Computed values

LAK on r²SCAN geometries run on amorphous indium gallium zinc oxide with an atomic ratio of In:Ga:Zn = 3:2:1, O atom (bonded to 2 In and 1 Ga; 3.00 Å from the defect) at an O vacancy (charge +2; the missing O was bonded to 4 In; nearest metals In at 2.3 Å, In at 2.5 Å, In at 2.6 Å, In at 2.9 Å and In at 3.2 Å) (remark: such values missed their lab check; a learned potential made the glass) finished: C_Q(¹⁷O) = 4.00 MHz
HSE06 on r²SCAN geometries run on amorphous indium gallium zinc oxide with an atomic ratio of In:Ga:Zn = 2:3:1, O atom (bonded to 3 Ga at 1.85 to 2.02 Å), quenched, defect-free, sample ID 8 (remark: such values missed their lab check; a learned potential made the glass) finished: C_Q(¹⁷O) = 3.50 MHz